monoclinic MnAsTe4 (P2/m, #10) | r²SCAN+rVV10 | mean atoms-in-molecules (AIM) basin volume for Mn: 12.1 Å3 | mean atoms-in-molecules (AIM) basin volume for As: 19.5 Å3 | mean atoms-in-molecules (AIM) basin volume for Te: 33.6 Å3
trigonal BiMgPuO6 (P-31c, #163) | r2SCAN | valence-band separation E_v1 − E_v2 within the VBM spin channel: 0.00 eV